First-principles data

Q: What does r²SCAN give for ScPtSi (Pnma)?
A: The average volume per atom is 16.6 Å3/atom.